{"formula": "bare Al(111)", "case": "C atom (bonded to 3 H and C) of intact adsorbed acetic acid, coverage 0.91 per nm²", "xc": "r2SCAN+rVV10", "shortest C–H bond length [Å]": 1.09, "length of the longest carbon–hydrogen bond [Å]": 1.10, "r(C-C) [Å]": 1.50, "height h above the top non-H atom of the adsorbate-free slab [Å]": 3.3}
{"formula": "isolated slab with 8 metal-atom layers built from bulk ferroelectric Pca21 ZrO2 in the (101) orientation", "case": "c-axis polarization, substitution of 2 F for one O on both sides of the slab (3 per side, cell area 37 Å²)", "xc": "r2SCAN+rVV10", "remark": "not checked against measurements; only metastable; rough", "E(triplet) − E(singlet) [eV]": 4.6}
{"formula": "monoclinic HfO2", "case": "As-for-O substitution (As_O), charge 0, spin 1/2, on the O site with 3 Hf at a mean 2.08 Å, about C1 symmetry, nucleus: O with 4 Hf at 2.13 to 2.33 Å, 2.98 Å from the atom with the most spin", "xc": "hybrid DFT (HSE06)", "remark": "this charge is never the stable one", "¹⁷O principal hyperfine coupling constant (smallest in magnitude) [MHz]": -12.4, "oxygen-17 hyperfine interaction tensor eigenvalue with the middle absolute value [MHz]": -12.6, "oxygen-17 hyperfine interaction tensor eigenvalue farthest from zero [MHz]": -22.8, "core spin-polarisation contribution to A_iso(¹⁷O) [MHz]": 2.55}
{"formula": "ZrCl4 bound to hydroxylated α-Al2O3(0001), areal density of bridging OH 15.3/nm²", "case": "molecular adsorption, coverage 0.73 nm⁻²", "xc": "rev-vdW-DF2//r2SCAN+rVV10", "remark": "not checked against measurements", "binding energy to the surface (negative if bound) [eV]": -2.42}